First-principles data

Crystal & Space group & Functional & Remark & Energy of mixing from ScSF and LuSF in the P4/nmm structure [meV/atom] \\
\hline
ScLuS₂F₂ & Imma & optB88-vdW & doubtful: it includes the strain energy of another functional's geometry & 11.34 \\